First-principles data

According to LDA+U, Ba3SrCu2O4Se2 (I4mm) (remark: doubtful: it includes the strain energy of another functional's geometry) has a formation energy referenced to the P4/mmm phases of Ba2CuO2Se and Sr2CuO2Se of 5.361 meV/atom.

According to DFT-LDA, BaSrCuO2Se (I4/mmm) (remark: doubtful: it includes the strain energy of another functional's geometry) has a formation energy referenced to the P4/mmm phases of Ba2CuO2Se and Sr2CuO2Se of 16.09 meV/atom.